First-principles data

Compound, Case, Method, Remark, Shortest Si–Ni bond [Å], max. Si-Ni bond distance [Å], d(Si–Si) [Å], Surface–adsorbate Si–N bond length [Å]
"clean NiSi(010) (Pnma setting, b the shortest axis)", "surface Si atom (bonded to 4 Ni and Si, and to N of the adsorbate; 0.1 Å above the adsorbate-free surface's top heavy atom) beside adsorbed atomic N, adsorbate coverage of 0.89 per nm²", r²SCAN+rVV10, "the thin slab distorts; the surface is metastable, as it has a lower form", 2.26, 2.43, 2.62, 1.75